## bare TiN(100) surface, N atom (in C10H24N3W; bonded to C and W, and to Ti of the surface) of the adsorbed product of the step W(NtBu)2(NMe2)2 → W(NtBu)2(NMe2)* + NMe2*, adsorbed at a surface density of 0.86 × 10¹⁴ per cm²
r2SCAN on r2SCAN+rVV10 geometries results
remark: the product may have lower forms
Bader charge of N (ground state): -1.27 e
Bader charge of N (with the core hole, counting its charge): -1.21 e
adsorbate's gain of Bader electrons with the core hole (which overstates the charge transfer): 0.86

## OH-terminated α-cristobalite SiO2(101) bearing 4.9 single Si–OH groups per square nanometer, N atom (in C6H18N3O3Zr; bonded to 2 C and Zr; one of 3 alike) of the adsorbed product of the step O-Zr(NMe2)3* + O3 → O-Zr(NMe2)2(NMeCH2-OOOH)* (earlier: Zr(NMe2)4 binds at O-H and loses NMe2 as HNMe2), adsorbed at a surface density of 0.61 × 10¹⁴ per cm²
r2SCAN on r2SCAN+rVV10 geometries results
remark: the product may have lower forms
Bader charge of N (ground state): -1.34 e
Bader charge of N (with the core hole, counting its charge): -1.22 e
adsorbate's gain of Bader electrons with the core hole (which overstates the charge transfer): 0.13
range of the initial-state N 1s shifts over the like atoms (highest less lowest): 0.20 eV

## 2H-AlN, pair made of silicon substituting for aluminum and zinc substituting for aluminum (Si_Al–Zn_Al), in the q = 0 charge state
r²SCAN results
Bader charge of N (one atom 1.1 Å from the defect's centre): -2.27 e
Bader charge of N (mean over 2 atoms 2.4 Å from the defect's centre): -2.40 e
Bader charge of N (one atom 2.5 Å from the defect's centre): -2.25 e
Bader charge of N (one atom 2.6 Å from the defect's centre): -2.26 e
Bader charge of Al (one atom 2.6 Å from the defect's centre): 2.41 e
Bader charge of Al (one atom 2.7 Å from the defect's centre): 2.41 e

## β-Si3N4(0001) slab terminated by 6.0 NH2 and 6.0 NH per square nanometer of surface, surface N atom (bonded to 2 H and Si, and to Zr of the adsorbate; 0.1 Å above the adsorbate-free surface's top heavy atom) beside the adsorbed product of the step N-Zr(NEtMe)3* + NH3 → N-Zr(NH2)(NEtMe)2* + HNEtMe (earlier: Zr(NEtMe)4 binds at N-H and loses NEtMe as HNEtMe), adsorbed at a surface density of 0.67 × 10¹⁴ per cm²
r2SCAN on r2SCAN+rVV10 geometries results
remark: the product may have lower forms
Bader charge of N (ground state): -1.62 e
Bader charge of N (with the core hole, counting its charge): -1.44 e